First-principles data

a-Te₀.₅₂Ge₀.₄Sb₀.₀₈ by r2SCAN with HSE06's shift (remark: a learned potential made the glass; this method failed a lab check: Tauc gap, between like materials) => calculated E_Tauc 0.388 eV
a-O-Ge (33.3 at.% Ge, balance O), Oᵢ defect by HSE06 hybrid DFT (remark: this method missed its lab check; a learned potential made the glass) => spread (1σ) across sites of the vertical defect level above E_v for charge +1 to 0 0.80 eV, spread (1σ) across sites of the vertical defect level above E_v for charge -1 to 0 0.28 eV, spread (1σ) across sites of the vertical defect level above E_v for charge -2 to -1 0.23 eV
a-Ti₀.₈₂Al₀.₁₈Ox by r2SCAN+rVV10 (remark: a learned potential made the glass) => specific heat capacity in the harmonic approximation at 500 K 0.845 J/(g K), specific heat capacity in the harmonic approximation at 600 K 0.879 J/(g K)
amorphous Ga35Sn33Zn32 oxide by r2SCAN+rVV10 (remark: a learned potential made the glass; this method failed its lab check; its conductivities tend to be low) => Allen-Feldman thermal conductivity at 100 K 0.446 W m-1 K-1, Allen-Feldman thermal conductivity at 150 K 0.592 W m-1 K-1, Allen-Feldman thermal conductivity at 200 K 0.692 W m-1 K-1, Allen-Feldman thermal conductivity at 250 K 0.760 W m-1 K-1, Allen-Feldman thermal conductivity at 400 K 0.867 W m-1 K-1, Allen-Feldman thermal conductivity at 500 K 0.900 W m-1 K-1